First-principles data

ZnInGaO$_{4}$ (indium gallium zinc oxide) (space group No. 160), potassium dopant on an indium site (K$_\text{In}$), modeled as ordered, q = -2 defects at 1E20/cm³, no phonon scattering by electrons or holes by r2SCAN + T-matrix and Boltzmann transport (remark: this method missed its lab check on dopants that give free carriers; the real, disordered material conducts heat much less well) → ⟨τ$_{ph}$-def⁻¹⟩ at 0.5 THz (mass difference only) 0.0068 ns⁻¹, ⟨τ$_{ph}$-def⁻¹⟩ at 1 THz (mass difference only) 0.10 ns⁻¹, ⟨τ$_{ph}$-def⁻¹⟩ at 1.5 THz (mass difference only) 0.51 ns⁻¹, ⟨τ$_{ph}$-def⁻¹⟩ at 2 THz (mass difference only) 1.1 ns⁻¹, ⟨τ$_{ph}$-def⁻¹⟩ at 3 THz (mass difference only) 12 ns⁻¹, ⟨τ$_{ph}$-def⁻¹⟩ at 4 THz (mass difference only) 19 ns⁻¹
rutile germanium oxide (space group No. 136), tungsten dopant on a germanium site (W$_\text{Ge}$), defects of charge +2 at 1 × 10²⁰ cm⁻³, no scattering by free electrons or holes by PBEsol (partly with r2SCAN force constants) + T-matrix and Boltzmann transport (remark: the same calculation in r2SCAN missed its lab check on dopants that give free carriers; rough, as a distortion around the defect is nearly unstable) → ⟨τ$_{ph}$-def⁻¹⟩ at 1.5 THz (mass difference only) 0.58 ns⁻¹, ⟨τ$_{ph}$-def⁻¹⟩ at 2 THz (mass difference only) 2.4 ns⁻¹, ⟨τ$_{ph}$-def⁻¹⟩ at 3 THz (mass difference only) 37 ns⁻¹, ⟨τ$_{ph}$-def⁻¹⟩ at 4 THz (mass difference only) 120 ns⁻¹, ⟨τ$_{ph}$-def⁻¹⟩ at 6 THz (mass difference only) 43 ns⁻¹, ⟨τ$_{ph}$-def⁻¹⟩ at 8 THz (mass difference only) 28 ns⁻¹
ZnTe (zinc telluride), substitutional boron impurity at the zinc site, charge state +1, free-carrier scattering neglected, defect concentration 1 × 10²⁰ cm⁻³ by PBEsol (partly with r2SCAN force constants) + T-matrix and Boltzmann transport (remark: the same calculation in r2SCAN missed its lab check on dopants that give free carriers) → ⟨τ$_{ph}$-def⁻¹⟩ at 0.5 THz (mass difference only) 0.018 ns⁻¹, ⟨τ$_{ph}$-def⁻¹⟩ at 1 THz (mass difference only) 0.43 ns⁻¹, ⟨τ$_{ph}$-def⁻¹⟩ at 1.5 THz (mass difference only) 5.2 ns⁻¹, ⟨τ$_{ph}$-def⁻¹⟩ at 2 THz (mass difference only) 18 ns⁻¹